DFT results

With r2SCAN+rVV10, we obtain for YVSe4 [P-1] (at 600 K) a lattice thermal conductivity within one 100 nm grain (a) of 0.94 W/(m K), a lattice thermal conductivity within one 100 nm grain (b) of 0.72 W/(m K) and a lattice thermal conductivity within one 100 nm grain (c) of 0.31 W/(m K).

Calculations on Ag2BeSiTe4 [I-4] with r2SCAN and r2SCAN+rVV10 yield a highest polar longitudinal frequency of 448 cm-1.

Calculations on SnAgLa3S7 [P63, No. 173] with DFT (r2SCAN) yield a rms displacement along one axis at 298 K (Ag) of 0.122 Å, a rms displacement along one axis at 298 K (La) of 0.092 Å, a rms displacement along one axis at 298 K (Sn) of 0.094 Å and a rms displacement along one axis at 298 K (S) of 0.097 Å.

Calculations on AsTeSe3 [P21/m, No. 11] with HSE06 + spin-orbit coupling yield a undoped conductivity over relaxation time (third, 300 K) of 8.6 ×10¹⁸ per Ω m s, a undoped conductivity over relaxation time (third, 600 K) of 8.7 ×10¹⁸ per Ω m s and a undoped conductivity over relaxation time (third, 900 K) of 8.9 ×10¹⁸ per Ω m s.

With r2SCAN+rVV10 and r2SCAN, we obtain for C5H8LiNO4 [P1] (remark: signs depend on the cell's orientation) a piezoelectric stress coefficient (e31) of 0.00 C/m², a piezoelectric stress coefficient (e32) of -0.03 C/m², a piezoelectric stress coefficient (e33) of 0.02 C/m², a piezoelectric stress coefficient (e34) of 0.00 C/m², a piezoelectric stress coefficient (e35) of 0.05 C/m² and a piezoelectric stress coefficient (e36) of -0.11 C/m².

With r2SCAN+rVV10, we obtain for In3AgSb2Te2 [P-4m2, No. 115] (calculated at 600 K) a lattice thermal conductivity within one 100 nm grain (a) of 0.95 W/(m K), a lattice thermal conductivity within one 100 nm grain (b) of 0.95 W/(m K) and a lattice thermal conductivity within one 100 nm grain (c) of 0.55 W/(m K).

With DFT (r2SCAN), we obtain for TiHfO4 [P1, No. 1] a mean on site force constant (Hf) of 358 N/m, a mean on site force constant (Ti) of 335 N/m and a mean on site force constant (O) of 217 N/m.

With r2SCAN+U, we obtain for sigma-Ni2P2O7 (calculated at 600 K) a lattice thermal conductivity (a) of 2.1 W/(m K), a lattice thermal conductivity (b) of 2.2 W/(m K) and a lattice thermal conductivity (c) of 1.9 W/(m K).

With DFT (r2SCAN), we obtain for Al3O3N [R-3m, No. 166] an isochoric specific heat at 298 K of 0.770 J/(g K).

With DFT (r2SCAN), we obtain for stage-1 KC8 a plasma energy of 4.2 eV, a root mean square Fermi speed of 0.63 ×10⁶ m/s, a states of both spins at Fermi level of 0.21 per eV per atom, an electron phonon coupling lambda of 0.43, a transport electron phonon coupling of 0.46 and a phonon energy below which half of the transport coupling lies of 130 meV. Experiment gives it a plasma energy of 5.8 eV (unscreened, graphite intercalation compound, EELS) and an electron–phonon coupling constant of 0.3 (by McMillan's formula, from measured Tc and Debye temperature, Coulomb pseudopotential 0.1 assumed).

Calculations on n-type carriers in PdCs3H5 [P4/mbm, No. 127] with r2SCAN + spin-orbit coupling yield a highest power factor over relaxation time (with a coefficient of at least 100 microvolt per K, 300 K) of 9.4 ×10¹⁰ W/(m K² s).

Calculations on holes in LiGe [I41/a] with HSE06 + spin-orbit coupling yield a highest power factor over relaxation time (300 K) of 4.7 ×10¹⁰ W/(m K² s), a highest power factor over relaxation time (600 K) of 19 ×10¹⁰ W/(m K² s) and a highest power factor over relaxation time (900 K) of 38 ×10¹⁰ W/(m K² s).

With r2SCAN+rVV10, we obtain for VK2As2 [Ibam, No. 72] (remark: may be too low, without LO-TO splitting) a highest phonon frequency of 356 cm-1.

Calculations on holes in La2SnO5 [Pbam] with r2SCAN + spin-orbit coupling yield a Seebeck coefficient at 300 K (doping 1e+18 per cm³) of 649 μV/K, a Seebeck coefficient at 300 K (doping 1e+19 per cm³) of 451 μV/K, a Seebeck coefficient at 300 K (doping 1e+20 per cm³) of 256 μV/K and a Seebeck coefficient at 300 K (doping 1e+21 per cm³) of 93 μV/K.

With HSE06 + spin-orbit coupling, we obtain for n-type carriers in PtSrGeO5 [C2/c, No. 15] a highest power factor over relaxation time (300 K) of 5.0 ×10¹⁰ W/(m K² s), a highest power factor over relaxation time (600 K) of 13 ×10¹⁰ W/(m K² s) and a highest power factor over relaxation time (900 K) of 21 ×10¹⁰ W/(m K² s).

Calculations on HfCu2BaS4 [I222, No. 23] with DFT (r2SCAN) (remark: signs depend on the cell's orientation) yield a piezoelectric stress coefficient (e14) of 0.30 C/m², a piezoelectric stress coefficient (e25) of -0.46 C/m² and a piezoelectric stress coefficient (e36) of -0.09 C/m².